ordered RuGa₀.₅Al₀.₅ (P4/mmm)
functional: WC
electronic DOS in a window of about ±0.2 eV centered on the Fermi energy: 0.848 states/eV per atom
Fermi-surface average of vF: 4.569 10⁵ m/s